First-principles data

At the HSE06 level, In₃Se₄ (space group P4̄3m) shows a Poisson's ratio (Hill average) of 0.473.
According to HSE06, Ca₃ZnN (space group Pm3̄m) has a Poisson's ratio (Hill average) of 0.214, a longitudinal speed of sound in a polycrystal of 5.822 km/s, a transverse speed of sound in a polycrystal of 3.511 km/s and an elastic Debye temperature of 404.0 K.
At the MACE-MPA-0 (machine-learned potential) level, FeCoNi₆ (space group Fm3̄m) shows a Poisson's ratio (Hill average) of 0.289, a longitudinal speed of sound in a polycrystal of 6.380 km/s, a transverse speed of sound in a polycrystal of 3.476 km/s and an elastic Debye temperature of 518.2 K.
At the HSE06 level, W (space group Im-3m) shows a Poisson's ratio (Hill average) of 0.277, a longitudinal speed of sound in a polycrystal of 5.404 km/s, a transverse speed of sound in a polycrystal of 3.001 km/s and an elastic Debye temperature of 396.4 K. Experimentally, it has a Poisson's ratio of 0.278 (isotropic-solid value), a longitudinal speed of sound of 5410 m/s, a transverse speed of sound of 2887 m/s, or 2.887 km/s (293 K) and a Debye temperature of 388 K (bcc, 0 K, calorimetric).
According to PET-OMat-S (machine-learned potential), Ta₆FeIr (space group Pm3̄) has a Poisson's ratio (Hill average) of 0.325, a longitudinal speed of sound in a polycrystal of 4.470 km/s, a transverse speed of sound in a polycrystal of 2.276 km/s and an elastic Debye temperature of 295.8 K.
At the PBEsol level, Mn9Si2Ge (space group P-3m1) shows a Poisson's ratio (Hill average) of 0.350, a longitudinal speed of sound in a polycrystal of 6.602 km/s, a transverse speed of sound in a polycrystal of 3.168 km/s and an elastic Debye temperature of 473.5 K.